Computed values

Formula & Symmetry & Case & Method & Remark & Result \\
\hline
the transition state of the gas-phase ligand exchange WHBr4 + BH3 → WH2Br3 + BH2Br & - & doublet path, step 2 of 2 & ωB97X-V & - & magnitude of the imaginary wavenumber 466 cm-1; r_W–B (extra reactant–reactant bond) 2.65 Å; Mayer bond order of the extra tungsten–boron bond connecting the two reactant fragments 0.27; r_H–B (extra reactant–reactant bond) 1.72 Å; Mayer bond order of the extra hydrogen–boron bond connecting the two reactant fragments 0.21; sum of Hirshfeld charges on the atoms of the first reactant 0.07 e \\
amorphous Si3N4 with 4.3 NH2 and 4.3 NH per nm² & - & etch step (*N)2Si(OH)2 + H2O(g) → (*N)Si(OH)3 + *NH (H2O breaking the Si-N back bond; once the site has reacted with 1 H2O), at the Si that starts bonded to O at 1.65, O at 1.66, N at 1.74 and N at 1.74 Å, whose 1.74 Å bond breaks, 1.16 nm² cell & r²SCAN+rVV10 & not checked against measurements; one patch of a glass that a learned potential made; one site of one small amorphous model; the surface is metastable, as it has a lower form & adsorption energy E_ads before reaction (negative = exothermic) -0.77 eV; energy of reaction from isolated reactants to product at the most favorable site sampled -1.45 eV \\
wurtzite AlN co-doped with Ga (16.7% of cation sites) and Lu (16.7% of cation sites) & - & zero stress, one Al32Ga8Lu8N48 SQS supercell, best unconstrained minimum-energy path found for switching 48 f.u. & HSE06 on r²SCAN+rVV10 geometries & not checked against measurements & polarization reversal barrier 67.5 meV per formula unit \\
GaAs & - & Rh in an interstitial position, net spin moment: 1 μB for charge 0, 0 μB for charge -1 & HISS + one-dimensional multiphonon theory with HSE06 coupling & one vibration describes it poorly; other routes probably dominate; such values missed their lab check badly, and real capture can be far faster & electron-capture cross section of the 0 charge state at 300 K, direct multiphonon process 4.9e-23 cm² \\
vacancy-containing HfO2, antipolar o-phase (Pbca), 3.12% of O lattice sites unoccupied without compensation & - & lattice-matched to the (111) plane of the polar phase at +2% biaxial strain, in its own lowest-energy orientation, Hf32O62 supercell & r²SCAN+rVV10 & - & average Bader charge per Hf atom 2.65 e; average Bader charge per O atom -1.37 e \\
amorphous In-Ga oxide (In:Ga = 1:2) & - & Ga atom (bonded to 4 O; 3.67 Å from the defect) at an O vacancy (charge +2; the missing O was bonded to 1 In and 2 Ga; nearest metals In at 2.1 Å, Ga at 2.2 Å, Ga at 2.4 Å, Ga at 3.0 Å and Ga at 3.7 Å) & r²SCAN & not checked against measurements; a learned potential made the glass; includes a lasting rearrangement of the glass; without the cell's charged background, about 0.2 eV higher per unit of positive charge; with the core hole its sign may differ & Ga 1s XPS binding energy shift (initial-state approximation) referenced to the mean of all Ga sites in the defect-free film -0.31 eV; initial-state ΔBE(Ga 1s) vs. the same atom without the defect -0.19 eV \\
solid Pt(C9H5F5NO)2 (C9H5F5NO has SMILES [O-]C(=Cc1ccccn1)C(F)(F)C(F)(F)F) & - & molecular solid, P21/c, 2 f.u. per primitive cell, assumed isostructural with the palladium analogue & r²SCAN+rVV10//rev-vdW-DF2 & the same calculation in rev-vdW-DF2 missed its lab check on differences between like compounds; melting and decomposition are ignored & decimal logarithm of the saturated vapour pressure in Pa at 25 °C -11.0; decimal logarithm of the saturated vapour pressure in Pa at 150 °C -2.1; decimal logarithm of the saturated vapour pressure in Pa at 200 °C 0.1; decimal logarithm of the saturated vapour pressure in Pa at 250 °C 1.9; sublimation temperature at 1 Torr vapor pressure 531 K \\
wurtzite GaN alloyed with Lu at 33.3% of the cation sites & - & (0001) film, in-plane biaxial strain +2%, a single quasi-random Ga32Lu16N48 configuration & DFT-LDA & not checked against measurements & piezoelectrically stiffened longitudinal sound velocity along the c axis 5.57 km s⁻¹ \\
amorphous 1:4:1 indium-gallium-zinc oxide & - & O atom (neighbours Ga at 1.80 Å (which has 4 O), Ga at 1.85 Å (4 O), Ga at 2.30 Å (4 O); 2.71 Å from the defect) at an O vacancy (charge +1; the missing O was bonded to 2 Ga and 1 Zn; nearest metals Ga at 1.7 Å, Ga at 2.5 Å, Zn at 2.6 Å, Ga at 2.9 Å and Ga at 3.5 Å) & LAK on r²SCAN geometries & not checked against measurements; a learned potential made the glass; it may ionize in a larger cell; this form is never the stable one in HSE06 & one-third of the trace of the ¹⁷O hyperfine tensor -123 MHz; principal ¹⁷O HFCC (smallest in magnitude) -117 MHz; ¹⁷O hyperfine principal value (intermediate in magnitude) -118 MHz; ¹⁷O hyperfine coupling Azz (largest-magnitude principal value) -134 MHz \\
otherwise uncovered (110) surface of InAs & - & reaction SiH3* → SiH2* + H* (decomposition of an adsorbed fragment; the group's H moves to a surface In atom that is two bonds from its site, and its Si atom bonds to a surface As atom that is bonded to its site) at two bonded surface atoms (In-SiH3 and As-H), lateral cell area of 1.57 nm² & transition-state theory on r²SCAN+rVV10 & this method missed its lab check on barriers & log10[k(400 °C)/s⁻¹] 0.7; log10[k(550 °C)/s⁻¹] 2.8; log10[k(700 °C)/s⁻¹] 4.2 \\
the aqueous cleavage of the Si-Si bond of SiH(SiH3)2-SiH3 (a cluster model of silicon) by OH⁻ & - & 3 further explicit waters, etchant at 1 mol/L, associative path & ωB97M-V/C-PCM//B3LYP-D4 & this method missed its lab check; the change with temperature is unreliable & base-10 logarithm of the per-bond Eyring rate in s⁻¹ at 80 °C and an etchant concentration of 1 mol L⁻¹ 4.2 \\
zinc blende AlN with Li on 12.5% of the cation sites and P on 12.5% of the cation sites & - & stress-free, one quasi-random Al36Li6P6N48 cell & HSE06 on r²SCAN+rVV10 geometries & this method missed its lab check & calculated band gap Eg (counting any defect levels) 2.35 eV \\
amorphous InGaZnO4 of low density (5.53 g/cm³) & - & O atom (of a hydroxyl; neighbours In at 2.06 Å (which has 5 O), In at 2.10 Å (6 O); H at 0.988 Å; 0.99 Å from the defect) at interstitial H (charge +1; as a hydroxyl; nearest metals In at 2.6 Å, In at 2.6 Å, Ga at 2.8 Å, Zn at 3.1 Å and In at 3.1 Å) & r²SCAN with half a core hole & such values missed their lab check; a learned potential made the glass; includes a lasting rearrangement of the glass & change in oxygen K-edge X-ray absorption onset energy from that of the same atom without the defect 1.41 eV; O K-edge NEXAFS centroid shift referenced to the same atom without the defect 1.64 eV \\
perovskite BaTiO3 with 2 N for O and 1 O vacancy in 8 formula units & - & lowest arrangement found, stress-free, space group P1, pseudocubic axes a ≤ b ≤ c & r²SCAN+rVV10 & not checked against measurements; includes local shifts around the defects & average Ti polar off-centering along a 0.019 Å; average b-axis polar displacement of titanium atoms 0.122 Å; mean Ti polar displacement along the c axis 0.098 Å \\
S-for-N substitution at one site 4.3 Å below the TiN(100) surface & - & - & BEEF-vdW on rescaled rev-vdW-DF2 geometries & the same calculation in rev-vdW-DF2 missed its lab check on pure metals & substitution energy (S taken from gaseous H2S minus H2, N returned to gaseous NH3 minus 3/2 H2) 2.42 eV \\
GaN & - & Pb dopant on a Ga site, charge 0, spin 1/2, about C3v symmetry, nucleus: Ga with 4 N at 1.92 to 1.95 Å, 1.92 Å from the atom with the most spin, mean of 3 alike & r²SCAN on HSE06 geometries & - & nuclear quadrupole coupling constant (NQCC) of gallium-69 -6.70 MHz; Voronoi atomic spin population ρ -0.001 electrons \\
1L Ga2Se2Te (α-In2Se3 prototype, bottom→top Se-Ga-Se-Ga-Te) & - & optimized from a polar initial structure, lower metal tetrahedrally and upper metal octahedrally coordinated & PBEsol with spin-orbit coupling & not checked against measurements; rough, as the gap is nearly or fully closed & calculated band gap Eg 0.02 eV \\
polar o-HfO2 co-doped with cation-site Gd (6.25%) and anion-site F (3.12%) & - & zero stress, single Hf30Gd2O62F2 SQS, homogeneous polarization switching via Pbcm, O ions crossing the cation planes & HSE06 on r²SCAN+rVV10 geometries & 4f levels left out & calculated band gap Eg (at the transition state) 5.80 eV \\
diamond cubic Si & Fd-3m & Te on Si's site next to interstitial Cl, in its lowest form at each charge & HSE & - & ΔEf (q = +1, EF = E_VBM) at a hydrostatic volume change ΔV/V0 = -1.5% 288 meV; ΔEf (q = +1, EF = E_VBM) at a hydrostatic volume change ΔV/V0 = +1.5% -282 meV; E_f(ε) − E_f(0) for charge state q = +1 with EF at the VBM, biaxial strain ε = +2% in the (001) plane, most favorable orientation -370 meV; strain-induced shift in formation energy for the lowest-energy defect orientation, uniaxial stress along [110], -1% strain, q = +1, EF = E_VBM 94 meV; strain-induced shift in formation energy for the lowest-energy defect orientation, uniaxial stress along [110], +1% strain, q = +1, EF = E_VBM -185 meV \\
substrate-free HfO2 film with a thickness of 6 cation layers, cut parallel to the (010) plane of the polar Pca21 crystal & - & c-axis polarization, 2 NH3 added to each side of the slab, in-plane cell area 26 Å² & r²SCAN+rVV10 & not checked against measurements; sensitive to the arrangement of H; the k-mesh can miss a band edge & EA (bulk band edge, mean of both faces) -0.49 eV \\
NiSi & Pnma & La diffusing by the vacancy mechanism, Si sublattice, paired with V_Si, lattice parameters b < a < c, rich limits at the elemental references or the onset of spontaneous vacancy formation, other compounds not considered & r²SCAN & this method missed its lab check; may not be converged with the cell's size; an upper bound; diffusion in real samples may be far faster & Q with thermal equilibrium vacancies (Ni-rich limit) 0.20 eV; Q with thermal equilibrium vacancies (Si-rich limit) 1.14 eV \\
a-InGaO (In:Ga = 1:1) & - & 12 non-hydroxyl O atoms (those within 4 Å of the defect) at interstitial H (charge -1; as a hydroxyl; nearest metals Ga at 2.4 Å, In at 2.7 Å, In at 2.8 Å, Ga at 3.0 Å and Ga at 3.1 Å) & r²SCAN & not checked against measurements; a learned potential made the glass; it may ionize in a larger cell; metals trap two of the electrons, and in HSE06 such forms are almost never as stable as charge +1; without the cell's charged background, about 0.2 eV higher per unit of positive charge & mean O 1s ΔBE (initial state, same atoms, defective minus defect-free) 0.07 eV \\
bare Pd(111) slab & - & surface Pd atom (bonded to 9 Pd, and to In of the adsorbate; level with the adsorbate-free surface's top heavy atom; one of 3 alike) beside reacted InMe3 (split into CH3In (on Pd) and 2 × CH3 (on Pd)), surface concentration Γ = 0.95 nm⁻² & r²SCAN+rVV10 & other products may be lower & shortest Pd–Pd bond length 2.73 Å; d_max(Pd–Pd) 2.81 Å; bond length between surface Pd and adsorbate In 2.63 Å \\
CCCHCO* dissociation to CCHCC* + O* at the (100) surface of iridium & - & - & non-spin-polarized r²SCAN+rVV10//rev-vdW-DF2 & the same calculation in rev-vdW-DF2 missed its lab check; these minima needn't be the lowest & Ea (forward, from the last local minimum before the TS) 0.801 eV; reverse reaction barrier, Eb,rev, from the minimum reached by downhill relaxation from the TS to the product side 0.725 eV \\
amorphous 3:2:1 indium-gallium-zinc oxide & - & Ga atom (neighbours O at 1.80, 1.83, 1.84 and 1.99 Å; nearest metal In at 2.89 Å; 2.34 Å from the defect) at an O vacancy (charge +2; the missing O was bonded to 2 In and 1 Ga; nearest metals Ga at 2.3 Å, In at 2.5 Å, In at 2.6 Å, Zn at 2.9 Å and In at 3.1 Å) & HSE06 ΔSCF on r²SCAN geometries & not checked against measurements; a learned potential made the glass; without the cell's charged background, about 0.2 eV higher per unit of positive charge & Ga 2p core-level binding energy shift relative to the Ga average in the defect-free film 0.10 eV \\
bare Co(0001) slab & - & S atom (in F2S; bonded to 2 F, and to 3 Co of the surface) of reacted SF4 (split into F2S (on Co) and 2 × F (on Co)), surface concentration Γ = 1.19 nm⁻² & RPBE ΔSCF on r²SCAN+rVV10 geometries & its lab check passed, but had no case like this; other products may be lower & S 2p3/2 BE (vs. EF, one-point calibration to experiment) 164.58 eV \\
reaction Ti(N(CH3)2)4* → Ti(N(CH3)2)3* + N(CH3)2* on Si-terminated C54-TiSi2(111) precovered with 8.8 Si per nm² & - & lateral cell area: 1.82 nm² & harmonic transition-state theory on RPBE//rev-vdW-DF2 & the barrier may be far too high, as the path may not begin at the reactant's lowest pose; the search may have missed a lower arrangement of the layer; the reactant is unbound in this method, so this means little & lg(k_fwd/s⁻¹) at 200 °C 1.1; lg(k_fwd/s⁻¹) at 300 °C 3.0; lg(k_fwd/s⁻¹) at 400 °C 4.3 \\
Ge(111), with one H on each top Ge atom & - & C atom (in C6H18HfN3; bonded to 3 H and N; one of 6 alike) of the adsorbed product of the step Ge-H* + Hf(NMe2)4 → Ge-Hf(NMe2)3* + HNMe2, coverage 0.80 per nm² & HSE06 ΔSCF on r²SCAN+rVV10 geometries & not checked against measurements; the product may have lower forms & C 1s binding-energy shift relative to gas-phase Hf(NMe2)4 (C bonded to 3 H and N), averaged over 8 atoms of this kind -0.16 eV \\
lone Pd adatom on stepped Ti(0001) at the B step (triangular microfacet) & - & - & transition-state theory on PBEsol & the same calculation in r2SCAN+rVV10 missed its lab check on barriers; the prefactor is assumed, and may be tenfold off & single-path rate of adatom descent at the step via atomic exchange at 25 °C 1.7e+07 s⁻¹; single-path rate of adatom descent at the step via atomic exchange at 100 °C 1.8e+08 s⁻¹; single-path rate of adatom descent at the step via atomic exchange at 250 °C 2.7e+09 s⁻¹; single-path rate of adatom descent at the step via atomic exchange at 400 °C 1.2e+10 s⁻¹ \\
W5Si3 & I4/mcm & W on Si's site paired with interstitial Si, lowest such form found & r²SCAN & - & Bader charge of the W antisite atom 0.11 e; QTAIM charge of the Si interstitial atom -0.22 e \\
reaction NiCp(NO)* → Ni(cyclo[CCHCHCHCH])(NO)* + H* on Al/Ni-terminated NiAl(110) precovered with 3.0 (Cp) per nm² & - & lateral cell area: 1.64 nm² & RPBE//rev-vdW-DF2 & the reactant is unbound in this method, so this means little & activation energy from the adsorbed reactant 2.04 eV \\
monoclinic Ga2O3 & - & S dopant on an O site neighboring a N dopant on an O site, charge 0, spin 1/2, on the O site with 3 Ga at a mean 1.91 Å and the O site with 3 Ga at a mean 1.87 Å, about C1 symmetry, nucleus: O with 3 Ga at 1.85 to 1.97 Å, 2.64 Å from the atom with the most spin & HSE & this charge is never the stable one & isotropic part of the ¹⁷O hyperfine tensor -22.2 MHz; anisotropic ¹⁷O hyperfine coupling constant b (A∥ = a + 2b) -10.4 MHz; nuclear quadrupole coupling constant of ¹⁷O 5.48 MHz; electric field gradient asymmetry parameter 0.05; Voronoi atomic spin population ρ 0.058 electrons; atomic s spin population ρs (PAW sphere) 0.003 electrons \\